Simulation summary

Task: estimate the r²SCAN result for the (213) surface of Pt7Ge (I-42m).
Answer: surface energy 1.6 J/m²

Q: What does r²SCAN give for Mg3Ga2Te4O18(10-11) surface (P321) (remark: may be polar)?
A: The surface energy is 1.3 J/m².

Task: estimate the learned potential, on a structure that it relaxed and DFT didn't result for Nb2VS4(001) surface (P2_1/m) (slab: large).
Answer: adsorption energy of H by a learned potential, on a structure that it relaxed and DFT didn't -0.94 eV, adsorption energy of N by a learned potential, on a structure that it relaxed and DFT didn't -1.53 eV and adsorption energy of H less that of N by a learned potential, on a structure that it relaxed and DFT didn't 0.60 eV

Q: What does r²SCAN give for Na4CaPbIn2SeS7 (Pm)?
A: The shear modulus is 28 GPa and the Young's modulus is 70 GPa.

Q: What does r²SCAN give for Mg3Co2F12 (P-42_1m)?
A: The volume is 11 Å³ per atom.

Q: What does r²SCAN give for NbReB2(111) surface (Amm2)?
A: The surface energy is 2.1 J/m².

Q: What does r²SCAN give for K2Zr6O4N5 (C2/m)?
A: The density is 5.09 g/cm³, the cohesive energy is 6.46 eV/atom and the states at Fermi level is 0.266 per eV per atom.

Task: estimate the r²SCAN result for Dy11Y5O24 (P1).
Answer: volume 15 Å³ per atom

Task: estimate the r²SCAN result for Li4BaSrCaSi2N6 (C2).
Answer: shear modulus 61 GPa and Young's modulus 151 GPa

Task: estimate the DD-RSH-CAM with spin-orbit coupling result for TiSn4Ge3O12 (P-1).
Answer: theoretical band gap 3.5 eV

Task: estimate the r2SCAN+rVV10 result for Ca2Bi12Se21(0001) surface (R-3).
Answer: work function 6.2 eV

Task: estimate the r2SCAN+rVV10 result for In4Se5 (Pbcm).
Answer: net magnetic moment 0.0 μB per atom

Task: estimate the r²SCAN result for RuRh (C2/m).
Answer: bulk modulus 309 GPa

Q: What does G0W0 from r2SCAN (with r2SCAN's spin-orbit coupling added) give for GaSiAs (Pmn2_1)?
A: The theoretical least direct gap by G0W0 with spin-orbit coupling is 1.58 eV and the theoretical excess of the least direct gap over the band gap by G0W0 with spin-orbit coupling is 0.03 eV.

Task: estimate the r2SCAN+rVV10 result for Ba2PtO3 (Immm).
Answer: shear modulus 51 GPa and Young's modulus 133 GPa

Q: What does r²SCAN give for CaAg6O8 (Fm-3m)?
A: The net magnetic moment is 0.0 μB per atom.

Task: estimate the r2SCAN+rVV10 result for MgCdZn2Se4 (R3m).
Answer: net magnetic moment 0.0 μB per atom

Task: estimate the r²SCAN result for KAgY2F8 (P2_1/m).
Answer: hole self-trapping energy 1.86 eV and depth of the self-trapped hole's level 3.84 eV

Task: estimate the r²SCAN result for Mg3Mn2Ti5N10 (Cm).
Answer: density 4.88 g/cm³, energy above competing phases 13 meV/atom, cohesive energy 5.58 eV/atom and states at Fermi level 0.19 per eV per atom

Q: What does r2SCANh give for Pt35SnS36 (Pmm2)?
A: The density is 9.97 g/cm³.

Q: What does r2SCAN+rVV10 give for K29Li3Si32 (R-3)?
A: The density is 1.75 g/cm³, the energy above competing phases is 16 meV/atom and the cohesive energy is 3.06 eV/atom.

Task: estimate the r2SCANh result for Ag2In2TeSe3 (C2).
Answer: formation energy -0.5 eV per atom

Q: What does HSE give for V3Si5As (C2)?
A: The theoretical band gap is 0.0 eV.

Q: What does r2SCAN+rVV10 give for NiAs-type VP?
A: The density is 4.91 g/cm³, the energy above competing phases is -59 meV/atom, the cohesive energy is 5.17 eV/atom and the states at Fermi level is 0.38 per eV per atom.
In experiments on it, the density is 5 g/cm³ (specific gravity).